First-principles data

As measured, Cs2AgBiBr6 (double perovskite, Fm-3m) has a band gap of 2.19 eV. When Cs2AgBiBr6 (P4/mmm) is calculated with GGA-PBEsol, the computed energy gap is 0.00 eV.
We ran HSE06@PBE on a sheet of ZrHf₂S₂Se₄ (+2% in-plane biaxial strain) and found that its computed energy gap is 1.78 eV.
We ran GGA-PBEsol on Hf₂PbSrO₆ (I4̄2m, No. 121) and found that its computed energy gap is 3.44 eV.
We ran GGA-PBEsol on CrNbHfN₃ (P3m1, No. 156) (ε_[0001] = +2%, uniaxial) and found that its computed energy gap is 0.00 eV.